crystal	space group	theory	result
Cs2UI5Cl	I4mm	r2SCAN+U	principal EFG component V_zz at the Cs site 1.24 ×10²¹ V/m²; EFG asymmetry (Cs) 0.06; Cs quadrupolar coupling constant C_Q (absolute value) 0.103 MHz; highest zero-field quadrupole resonance frequency of the Cs nuclei 0.022 MHz; principal EFG component V_zz at the Cl site 2.29 ×10²¹ V/m²; EFG asymmetry (Cl) 0.27
CsPO2Cl2	Pnma	r²SCAN	principal EFG component V_zz at the Cs site 3.28 ×10²¹ V/m²; EFG asymmetry (Cs) 0.23; Cs quadrupolar coupling constant C_Q (absolute value) 0.272 MHz; highest zero-field quadrupole resonance frequency of the Cs nuclei 0.058 MHz; principal EFG component V_zz at the P site -10.4 ×10²¹ V/m²; EFG asymmetry (P) 0.38
Y3CoNi	C2/m	r²SCAN	principal EFG component V_zz at the Co site 3.43 ×10²¹ V/m²; EFG asymmetry (Co) 0.79; Co quadrupolar coupling constant C_Q (absolute value) 34.8 MHz; highest zero-field quadrupole resonance frequency of the Co nuclei 6.96 MHz; principal EFG component V_zz at the Ni site -3.96 ×10²¹ V/m²; EFG asymmetry (Ni) 0.10
RhAsTe	Pca21	r²SCAN	principal EFG component V_zz at the Te site 18.2 ×10²¹ V/m²; EFG asymmetry (Te) 0.10
TlTaOBr2Cl2	C2	r2SCAN+rVV10	principal EFG component V_zz at the Tl site -3.94 ×10²¹ V/m²; EFG asymmetry (Tl) 0.16; principal EFG component V_zz at the Ta site -57.1 ×10²¹ V/m²; EFG asymmetry (Ta) 0.30; Ta quadrupolar coupling constant C_Q (absolute value) 4379 MHz; highest zero-field quadrupole resonance frequency of the Ta nuclei 930 MHz
KMgUBr6	P-31c	r2SCAN+U	principal EFG component V_zz at the K site -0.28 ×10²¹ V/m²; EFG asymmetry (K) 0.00; K quadrupolar coupling constant C_Q (absolute value) 0.410 MHz; highest zero-field quadrupole resonance frequency of the K nuclei 0.205 MHz; principal EFG component V_zz at the Mg site -0.123 ×10²¹ V/m²; EFG asymmetry (Mg) 0.00
TiCoRuZn	P4mm	r²SCAN	principal EFG component V_zz at the Zn site -0.17 ×10²¹ V/m²; EFG asymmetry (Zn) 0.00; Zn quadrupolar coupling constant C_Q (absolute value) 0.512 MHz; highest zero-field quadrupole resonance frequency of the Zn nuclei 0.154 MHz
Na2CePuBr8	P2/m	r2SCAN+U	principal EFG component V_zz at the Na site 0.58 ×10²¹ V/m²; EFG asymmetry (Na) 0.28; Na quadrupolar coupling constant C_Q (absolute value) 1.47 MHz; highest zero-field quadrupole resonance frequency of the Na nuclei 0.745 MHz